Simulation summary

DFT (PBEsol) predicts that Pt2GeO6 (C2/m) (remark: doubtful: it includes the strain energy of another functional's geometry) has an enthalpy of formation of -0.87 eV per atom.
DFT (r2SCAN) predicts that SnGa4Sb2Se (I-42m) has an enthalpy of formation of -0.25 eV per atom.
DFT (PBEsol) gives ordered CuIn0.5Ga0.5SeS (Fmm2) an enthalpy of formation of -0.49 eV per atom.
hybrid DFT (HSE06) predicts that ZrNi2Cu3 (P6/mmm) (remark: doubtful: it includes the strain energy of another functional's geometry) has an enthalpy of formation of -0.11 eV per atom.